First-principles data

1. rhombohedral EuPbSeTe [R3m], +1.5% (0001) biaxial strain: SevenNet-0 (machine-learned potential) volume 33.3 Å³ per atom